- Ba₃CuFe₂O₉ [P3̄m1]: r2SCAN+U net magnetization 0.0 Bohr magnetons per atom
- Tl2PaI2Br4 [C2/m]: r2SCAN+rVV10 net magnetization 0.1 Bohr magnetons per atom
- CrRh₆Cu [P4/mmm]: DFT-r2SCAN net magnetization 0.0 Bohr magnetons per atom
- Na4BiNp3S8 [R-3m]: DFT-r2SCAN net magnetization 0.8 Bohr magnetons per atom